Simulation summary

[r²SCAN with HSE06 band edges] rhombohedral LaAlO3 in #167, cerium incorporated on the aluminum sublattice (Ce_Al), at the chemical-potential limit giving the lowest formation energy, Δμ(Ce) = -2.09 eV, Δμ(Al) = -1.78 eV (elemental references) (remark: not converged with the cell's size; not checked against measurements): formation energy with Fermi level at valence band top (charge +1) = 0.37 eV, formation energy with Fermi level at valence band top (charge 0) = 4.69 eV, formation energy with Fermi level at valence band top (charge -2) = 16.07 eV, formation energy with Fermi level in mid gap = 3.03 eV
[r²SCAN+rVV10 with HSE06 band edges] stibnite Sb2S3, fluorine at an interstitial site (F_i), under the most favourable growth conditions for the dopant, Δμ_F = -3.09 eV relative to the elemental phase (remark: a lower state may be missing; an unsure finite-size correction; the guest may have taken a host atom's site; not checked against measurements): formation energy with Fermi level at valence band top (charge +5) = -1.54 eV
[r²SCAN with HSE06 band edges] ordered Ga0.25Al0.75P in #215, strontium incorporated on the gallium sublattice (Sr_Ga), ordered alloy, under the most favorable growth conditions for the defect, Δμ_Sr = -2.39 eV and Δμ_Ga = -0.81 eV relative to the elemental phases (remark: not converged with the cell's size; the defect may not keep this charge in a larger cell; not checked against measurements): formation energy with Fermi level at valence band top (charge +2) = 3.39 eV
[r²SCAN+rVV10 with HSE06 band edges] monoclinic As2Te3, nickel incorporated on the arsenic sublattice (Ni_As), at the 4i position with 6 Te nearest neighbours, average bond length 2.88 Å, under the growth conditions giving the lowest formation energy, Δμ(Ni) = -0.86 eV, Δμ(As) = -0.02 eV vs. the elemental references (remark: not checked against measurements): formation energy with Fermi level at valence band top (charge +1) = 0.49 eV, formation energy with Fermi level at valence band top (charge 0) = 0.80 eV, formation energy with Fermi level at valence band top (charge -1) = 1.23 eV, formation energy with Fermi level at valence band top (charge -2) = 2.29 eV, formation energy with Fermi level in mid gap = 0.80 eV
[r²SCAN with HSE06 band edges] macedonite (PbTiO3), nickel incorporated on the titanium sublattice (Ni_Ti), at the chemical-potential limit giving the lowest formation energy, Δμ(Ni) = -1.31 eV, Δμ(Ti) = -8.05 eV (elemental references) (remark: not checked against measurements): formation energy with Fermi level at valence band top (charge +1) = 1.95 eV, formation energy with Fermi level at valence band top (charge 0) = 2.10 eV, formation energy with Fermi level at valence band top (charge -1) = 2.35 eV, formation energy with Fermi level at valence band top (charge -2) = 3.03 eV, formation energy with Fermi level in mid gap = -0.02 eV
[r²SCAN+rVV10 with HSE06 band edges] CdI2-type HfS2, potassium incorporated on the hafnium sublattice (K_Hf), at the chemical-potential limit giving the lowest formation energy, Δμ(K) = -2.61 eV, Δμ(Hf) = -5.1 eV (elemental references) (remark: a lower state may be missing; not converged with the cell's size; not checked against measurements): formation energy with Fermi level at valence band top (charge -2) = 5.70 eV
[r²SCAN with HSE06 band edges] ordered In0.25Al0.75P in #215, zinc incorporated on the aluminum sublattice (Zn_Al), ordered alloy, under the most favorable growth conditions for the defect, Δμ_Zn = -0.2 eV and Δμ_Al = -1.1 eV relative to the elemental phases (remark: not checked against measurements): formation energy with Fermi level at valence band top (charge +1) = 0.97 eV, formation energy with Fermi level at valence band top (charge 0) = 1.15 eV, formation energy with Fermi level at valence band top (charge -1) = 1.36 eV, formation energy with Fermi level in mid gap = 0.16 eV
[r²SCAN with HSE06 band edges] wurtzite AlN in P63mc, Mn on Al's site, in the growth that favours it most, with chemical potentials relative to the elements of -0.43 eV for Mn and -2.23 eV for Al (remark: not checked against measurements): formation energy with Fermi level at valence band top (charge +2) = -1.53 eV, formation energy with Fermi level at valence band top (charge +1) = -0.34 eV, formation energy with Fermi level at valence band top (charge 0) = 1.47 eV, formation energy with Fermi level at valence band top (charge -1) = 4.16 eV, formation energy with Fermi level at valence band top (charge -2) = 10.35 eV, formation energy with Fermi level in mid gap = 1.36 eV
[r²SCAN with HSE06 band edges] tetragonal BaTiO3, zinc incorporated on the titanium sublattice (Zn_Ti), at the chemical-potential limit giving the lowest formation energy, Δμ(Zn) = -2.18 eV, Δμ(Ti) = -8.88 eV (elemental references) (remark: the perfect host is probably unstable at 0 K; not checked against measurements): formation energy with Fermi level at valence band top (charge 0) = 2.43 eV
[hybrid DFT (HSE06)] BN in #216, palladium at an interstitial site (Pd_i), Δμi = 0 for all elements, relative to the elemental phases (remark: a lower state may be missing; a hybrid suits this metal reservoir poorly; not checked against measurements): formation energy with Fermi level at valence band top (charge +3) = 13.07 eV, formation energy with Fermi level at valence band top (charge +2) = 13.57 eV
[hybrid DFT (HSE06)] diamond cubic Si, nickel substitutional (Ni_Si), Δμi = 0 for all elements, relative to the elemental phases (remark: a hybrid suits this metal reservoir poorly; not checked against measurements): formation energy with Fermi level at valence band top (charge +1) = 1.86 eV
[r²SCAN+rVV10 with HSE06 band edges + a hydrogenic model with r²SCAN's band mass] rhombohedral Bi2Se3 in #166, magnesium incorporated on the bismuth sublattice (Mg_Bi), at the chemical-potential limit giving the lowest formation energy, Δμ(Mg) = -2.88 eV, Δμ(Bi) = -0.99 eV (elemental references) (remark: not checked against measurements): formation energy with Fermi level at valence band top (charge 0) = 0.73 eV
[r²SCAN with HSE06 band edges] ferroelectric LiTaO3 in R3c, Pb on Ta's site, in the growth that favours it most, with chemical potentials relative to the elements of -1.54 eV for Pb and -8.51 eV for Ta (remark: not checked against measurements): formation energy with Fermi level at valence band top (charge +3) = -0.32 eV, formation energy with Fermi level at valence band top (charge +1) = 1.98 eV, formation energy with Fermi level at valence band top (charge -1) = 4.18 eV, formation energy with Fermi level at valence band top (charge -2) = 8.21 eV, formation energy with Fermi level at valence band top (charge -3) = 11.74 eV, formation energy with Fermi level in mid gap = 1.46 eV
[r²SCAN+rVV10 with HSE06 band edges] wurtzite CdS in #186, iridium incorporated on the cadmium sublattice (Ir_Cd), at the chemical-potential limit giving the lowest formation energy, Δμ(Ir) = 0 eV, Δμ(Cd) = -0.7 eV (elemental references) (remark: not checked against measurements): formation energy with Fermi level at valence band top (charge +2) = 1.25 eV, formation energy with Fermi level at valence band top (charge +1) = 1.76 eV, formation energy with Fermi level at valence band top (charge 0) = 2.83 eV, formation energy with Fermi level at valence band top (charge -1) = 5.20 eV, formation energy with Fermi level at valence band top (charge -2) = 8.20 eV, formation energy with Fermi level in mid gap = 2.83 eV
[r²SCAN+rVV10 with HSE06 band edges] Ge4SeS3 in P-1, Sb on S's site, an ordered alloy, on the 2i site with 3 Ge neighbours at a mean 2.44 Å, in the growth that favours it most, with chemical potentials relative to the elements of 0 eV for Sb and -0.6 eV for S (remark: the defect may not keep this charge in a larger cell; not checked against measurements): formation energy with Fermi level at valence band top (charge +3) = 1.51 eV, formation energy with Fermi level at valence band top (charge +2) = 1.30 eV
[r²SCAN with HSE06 band edges] cubic SrTiO3 in #221, gallium incorporated on the titanium sublattice (Ga_Ti), at the chemical-potential limit giving the lowest formation energy, Δμ(Ga) = -3.88 eV, Δμ(Ti) = -8.87 eV (elemental references) (remark: not checked against measurements): formation energy with Fermi level at valence band top (charge +1) = 0.83 eV